With HSE06, we obtain for Sb on Si's site in alpha-quartz SiO2 in P3221 (charge 0, spin 1/2, about C1 symmetry, nucleus: O with 1 Si at 1.62 Å and 1 Sb at 1.90 Å, 1.9 Å from the atom with the most spin) a net p spin on the atom (in its PAW sphere) of 0.033 electrons.
With HSE06, we obtain for Y at the Si position (YSi) in beta-silicon nitride (charge +1, spin 1, about Cs symmetry, nucleus: N with 3 Si at 1.74 to 1.78 Å, 2.78 Å from the atom with the most spin, mean of 2 alike) a net p spin on the atom (in its PAW sphere) of 0.078 electrons.
With HSE06, we obtain for La at the Hf position (LaHf) in baddeleyite-type hafnium dioxide (charge +2, spin 3/2, about C1 symmetry, nucleus: O with 3 Hf at 2.13 to 2.28 Å and 1 O at 2.37 Å, with the most spin) (remark: a lower, rearranged state exists) a net p spin on the atom (in its PAW sphere) of 0.650 electrons.